Computed values

With r2SCAN+rVV10, we obtain for Mn(NH3)S (P21/m) a magnetic moment of 0.00 μB/atom.
Calculations on cubic LiZrPtGa (F-43m) with r2SCAN yield a magnetic moment of 0.00 μB/atom.
Calculations on perite (PbBiO$_2$Cl) with PBE yield a magnetic moment of 0.00 μB/atom.
Calculations on triclinic MnAl$_3$O$_6$ (P-1) with PBE yield a magnetic moment of 0.00 μB/atom.
With r2SCAN+rVV10, we obtain for monoclinic Ag$_2$ZrSe$_3$ (C2/m) a magnetic moment of 0.00 μB/atom.
With r2SCAN, we obtain for tetragonal VFeCoBe (P4/nmm) a magnetic moment of 0.01 μB/atom.
Calculations on orthorhombic TlPaWO$_6$ (Ima2) with r2SCAN yield a magnetic moment of 0.00 μB/atom.
Calculations on cubic perovskite CsHgF$_3$ with HSE06 yield a magnetic moment of 0.00 μB/atom.
Calculations on monoclinic Re$_3$B (C2/m) with r2SCAN yield a magnetic moment of 0.00 μB/atom.
With r2SCAN+U, we obtain for Ba3Fe4O9 (Cm) a magnetic moment of 0.00 μB/atom.
With PBEsol, we obtain for cubic Cs$_4$Au$_3$I$_{13}$ (Im-3) a magnetic moment of 0.00 μB/atom.
With HSE06, we obtain for CsLa4Sb3SeS (R3m) a magnetic moment of 0.00 μB/atom.
With r2SCANh, we obtain for monoclinic Lu$_3$Ta$_2$O$_9$(OH) (Pc) a magnetic moment of 0.00 μB/atom.
Calculations on orthorhombic Ba$_5$IrGe$_2$ (Fmmm) with r2SCAN yield a magnetic moment of 0.00 μB/atom.
With rev-vdW-DF2, we obtain for rhombohedral Pb$_2$PoBr$_2$ (R-3m) a magnetic moment of 0.00 μB/atom.
Calculations on orthorhombic Li$_4$HfO$_4$ (Cmcm) with HSE06 yield a magnetic moment of 0.00 μB/atom.
Calculations on monoclinic Ta$_3$SBr$_7$ (Cm) with r2SCAN+rVV10 yield a magnetic moment of 0.00 μB/atom.
Calculations on rhombohedral CaFe$_2$O$_4$ (R-3m) with r2SCAN yield a magnetic moment of 0.00 μB/atom.
Calculations on CsMnHP3O10 (C2) with r2SCAN+U yield a magnetic moment of 0.00 μB/atom.
Calculations on monoclinic Ag$_2$CO$_3$ (Pm) with r2SCAN yield a magnetic moment of 0.00 μB/atom.
With r2SCAN, we obtain for orthorhombic AgGaBr$_4$ (C222$_1$) a magnetic moment of 0.00 μB/atom.
With r2SCAN+rVV10, we obtain for NdPb4Sb4 (P3m1) (remark: 4f moments left out) a magnetic moment of 0.00 μB/atom.
With r2SCAN+U, we obtain for trigonal NaCuNiF$_6$ (P-31c) (remark: the magnetic order is undecided) a magnetic moment of 0.00 μB/atom.
With r2SCAN+U, we obtain for rhombohedral CoFe$_2$SnO$_6$ (R3) a magnetic moment of 0.30 μB/atom.